Calculated properties

* monoclinic RbTl2ClBr2 (space group Cm, no. 8): DD-PBE0 calculated electronic band gap 4.62 eV
* ZrBr2I2 (space group P-1): DD-r2SCANH calculated max. energy gap near E_F 3.753 eV, calculated energy gap between occupied and unoccupied states 3.753 eV
* cubic Fr2LuAgBr6 (space group Fm-3m, no. 225): DFT-PBEsol calculated max. energy gap near E_F 2.763 eV, calculated energy gap between occupied and unoccupied states 2.763 eV
* tetragonal Sr3Al2O6 (tristrontium aluminate) (space group I4/mmm, no. 139), (101) surface plane, 3.7 Å film: DFT-PBEsol surface energy σ 0.97 J/m^2
* monoclinic InGa4Al3N8 (space group Cm, no. 8): DFT (r2SCAN) a-axis length 11.75 Å, b 3.192 Å, unit cell dimension c 11.09 Å
* WTi3Mo2C6 (space group C2/m), neutral C vacancy (next to 2 Mo, 3 Ti and 1 W), 36-atom cell: hybrid DFT (HSE06) D(E) averaged from about 0.4 eV below to about 0.4 eV above E_F 0.262 states/eV per atom
* rhombohedral Ta3W (space group R-3m, no. 166), (0001) surface plane, 3.8 Å film: DFT (r2SCAN) surface energy σ 3.06 J/m^2
* rhombohedral Mg2In3 (space group R-3m, no. 166), neutral In vacancy defect (Vac_In) (next to 9 In and 3 Mg), 35-atom cell, In-rich: DFT (LDA) (remark: doubtful: it includes the strain energy of another functional's geometry) formation enthalpy 0.61 eV
* rhombohedral MgHfAs2 (space group R3m, no. 160): PET-OMAD-S (machine-learned potential) softest optical mode frequency at q = 0 (negative if unstable) 115.0 cm^-1
* Sr2AuZn4Sn3 (space group C222), Co substituting for Zn (site 2 of 3), 1 in 12: DFT-PBEsol D(E) averaged from about 0.4 eV below to about 0.4 eV above E_F 0.401 states/eV per atom, degree of spin polarisation around E_F -7.53 %, total spin magnetic moment of the cell 0.753 Bohr magnetons, maximum atom-resolved spin moment 0.639 Bohr magnetons
* Rh6In3B2Sn2 (space group P-62m), neutral Sn-on-In antisite, 26-atom cell, from the pure elements: MS-B86bl (remark: doubtful: it includes the strain energy of another functional's geometry) formation enthalpy -0.46 eV
* Rh4Ni5 (space group I4/mmm), (100) surface, 3.9 Å film: DFT (r2SCAN) average nearest-neighbor distance ⟨d_NN⟩ 2.449 Å, slab thickness between the outermost nuclei 2.486 Å, smallest interatomic separation 2.279 Å